| crystal | symmetry | system | method | result |
|---|---|---|---|---|
| HZO | #2 | substitutional gadolinium impurity at the zirconium site, alloy with ordered site occupancies | r2SCAN meta-GGA | shortest Gd–O bond length, q = +1 2.19 Å; off-center distance of the Gd dopant, charge state +1 0.19 Å; shortest Gd–O bond length, q = 0 2.19 Å; off-center distance of the Gd dopant, charge state 0 0.12 Å |
| rutile TiO2 | P42/mnm | Gd on Ti's site | r2SCAN meta-GGA | shortest Gd–O bond length, q = +1 2.13 Å; off-center distance of the Gd dopant, charge state +1 0.58 Å; shortest Gd–O bond length, q = -1 2.15 Å; off-center distance of the Gd dopant, charge state -1 0.31 Å |
| monoclinic hafnium dioxide | #14 | substitutional gadolinium impurity at the hafnium site | r2SCAN meta-GGA | shortest Gd–O bond length, q = +1 2.19 Å; off-center distance of the Gd dopant, charge state +1 0.19 Å; shortest Gd–O bond length, q = 0 2.18 Å; off-center distance of the Gd dopant, charge state 0 0.11 Å |